According to r2SCAN, MnGeO4 in P21/c (temperature: 300, grain: 20) has a τ_4ph⁻¹/τ_tot⁻¹ for heat-carrying modes (r2SCAN-BTE, T = 300 K) of 2.7 % and a phonon mean free path at which the normalized cumulative κL reaches 0.5 (BTE with r2SCAN, T = 300 K) of 80.1 nm.

According to r2SCAN, intrinsic part, bands filled at 300 K, Tl2In in P21/m has a SHC for spin along the spin-current direction (r2SCAN) of 122 ħ/e S/cm and a r2SCAN SHC of -734 ħ/e S/cm.

At the Boltzmann equation in r2SCAN+rVV10 level, Ba₅SrTe₂O₁₂ in I4₁/a, tetragonal (temperature: 400) shows a lattice thermal conductivity (κxx + κyy + κzz)/3 at 400 K (r2SCAN, BTE) of 0.66 W m-1 K-1, a minimum principal component of κph(400 K) from the BTE at the r²SCAN level of 0.59 W m-1 K-1, a ratio of maximum to minimum directional lattice thermal conductivity at 400 K from the Boltzmann transport equation with the r2SCAN functional of 1.17, a mean fractional phonon linewidth at T = 400 K from r²SCAN Boltzmann transport calculations of 6.49 % and a fractional contribution of intermode tunnelling to κph at T = 400 K from the phonon Boltzmann equation in r2SCAN of 72.50 %.

According to r2SCAN, the (001) surface of CdAl2O4 in Pnma has an E_surf of 1.4 J m-2.